Calculated properties

GGA-PBEsol gives MgLuCu2 [Amm2] a longitudinal speed of sound in a polycrystal of 3.894 km/s, a transverse speed of sound in a polycrystal of 1.995 km/s and an elastic Debye temperature of 254.3 K.

GGA-PBEsol predicts that Mn15Co [Cmmm] (remark: doubtful) has a longitudinal speed of sound in a polycrystal of 5.119 km/s, a transverse speed of sound in a polycrystal of 3.035 km/s and an elastic Debye temperature of 456.5 K.

MACE-MPA-0 (machine-learned potential) predicts that SrZrIrAl [F-43m] has a longitudinal speed of sound in a polycrystal of 4.260 km/s, a transverse speed of sound in a polycrystal of 1.573 km/s and an elastic Debye temperature of 197.9 K.

GGA-PBEsol predicts that CrCo3S4 [P-43m] has a longitudinal speed of sound in a polycrystal of 4.606 km/s, a transverse speed of sound in a polycrystal of 1.962 km/s and an elastic Debye temperature of 262.1 K.

SevenNet-l3i5 (machine-learned potential) gives PbCa3O4 [Pm-3m] a longitudinal speed of sound in a polycrystal of 5.537 km/s, a transverse speed of sound in a polycrystal of 3.147 km/s and an elastic Debye temperature of 421.0 K.

r²SCAN predicts that WC-type VC has a longitudinal speed of sound in a polycrystal of 9.442 km/s, a transverse speed of sound in a polycrystal of 5.342 km/s and an elastic Debye temperature of 841.3 K.

GGA-PBEsol gives Cu2ZnGaTe4 [Ama2] a longitudinal speed of sound in a polycrystal of 3.714 km/s, a transverse speed of sound in a polycrystal of 1.837 km/s and an elastic Debye temperature of 206.4 K.

PET-OMAD-S (machine-learned potential) gives Mo3Cu [Pm-3n] a longitudinal speed of sound in a polycrystal of 5.964 km/s, a transverse speed of sound in a polycrystal of 3.112 km/s and an elastic Debye temperature of 426.9 K.

PET-OMat-S (machine-learned potential) predicts that YVNi4 [F-43m] (remark: not the ground state) has a longitudinal speed of sound in a polycrystal of 4.949 km/s, a transverse speed of sound in a polycrystal of 2.312 km/s and an elastic Debye temperature of 322.9 K.

GGA-PBEsol predicts that Fe7Pt [Pmmm] has a longitudinal speed of sound in a polycrystal of 5.421 km/s, a transverse speed of sound in a polycrystal of 2.856 km/s and an elastic Debye temperature of 417.5 K.

r2SCAN+rVV10 predicts that Mn2Ir4GaAl [P4/mmm] has a longitudinal speed of sound in a polycrystal of 5.183 km/s, a transverse speed of sound in a polycrystal of 2.775 km/s and an elastic Debye temperature of 386.4 K.

MACE-MPA-0 (machine-learned potential) predicts that LiNbRhIn [F-43m] (lattice fixed to that of LiNbRhAl) has a longitudinal speed of sound in a polycrystal of 6.464 km/s, a transverse speed of sound in a polycrystal of 3.323 km/s and an elastic Debye temperature of 454.5 K.